DFT results

HISS gives interstitial H near the interface of SiO2 on relaxed Si0.25Ge0.75(001) (within amorphous SiO2, 1.5 Å off interface 2, attached to 1 O in charge state q = +1, to 1 Si in charge state q = -1) (remark: one site in one model; shallow levels aren't counted; the H stays a proton, with its electrons on the stack's own atoms; its depth differs with its charge) a stable charge state at the VBM of Si0.25Ge0.75 of 1 e and a most stable defect charge when the Fermi energy is at the bottom of the Si0.25Ge0.75 conduction band of -1 e.